Calculated properties

We ran MACE-MPA-0+D3(BJ) (machine-learned potential) on AcLuO2Se (C2/m, monoclinic) and found that its G_Hill is 45.09 GPa, its Hill Young's modulus E_H is 116.5 GPa, its Γ-point frequency of the computational cell's topmost phonon branch is 478.4 cm⁻¹, its polycrystalline Poisson's ratio ν (Hill average) is 0.292, its polycrystalline longitudinal elastic wave velocity v_l is 4.124 km s⁻¹ and its polycrystalline shear wave velocity is 2.235 km s⁻¹.
We ran HSE06 on yttrium silver selenide (YAgSe2) (Pmm2, orthorhombic) and found that its computed E_gap is 0.47 eV.
We ran PBEsol on BeZnGe2P2As2 (P1) and found that its polycrystalline longitudinal elastic wave velocity v_l is 5.690 km s⁻¹, its polycrystalline shear wave velocity is 3.365 km s⁻¹ and its Θ_D (elastic) is 411.4 K.
When Ta2GaC MAX phase (P63/mmc) (-1.2% biaxial strain in the (0001) plane) is calculated with r2SCAN (remark: without LO-TO splitting), the maximum zone-center phonon frequency (no LO-TO splitting) is 679 cm⁻¹.